Sc3Fe7Ga2 (R-3m) | r2SCAN | bulk modulus 113 GPa
ScTi3Pd12 (P4/mmm) | r2SCAN | bulk modulus 188 GPa